Computed values

crystal	system	functional	shortest Hf-Cu distance from the solute [Å]	Bader charge of the Hf solute [e]	Voronoi volume of the Hf solute [Å³]
Hf at the Σ5 (001) twist grain boundary in fcc Cu	most stable site, one solute atom per 0.64 nm²	r2SCAN	2.69	1.63	14.2